DFT results

crystal	space group	theory	remark	wavenumber of the lowest-lying optical phonon at the Brillouin zone centre (negative if imaginary) [cm-1]
Al2CrGe2Nb3	P3m1	PBEsol	not the ground state	33.51
Co5Fe2Ni3	Amm2	SevenNet-0 (machine-learned potential)	-	67.88
NbNi2PdSi4	Pm	SevenNet-l3i5 (machine-learned potential)	-	109.7
AlGeSr	P-6m2	r²SCAN	-	61.61